Pt₃Al₂ (space group No. 194), (0001) surface, 19.4-Å-thick slab
functional: HSE12
work function φ: 4.8 eV

Cr₂RhN (space group No. 160), (112̄0) surface, 6.7-Å-thick slab
functional: r2SCAN+rVV10
work function φ: 4.1 eV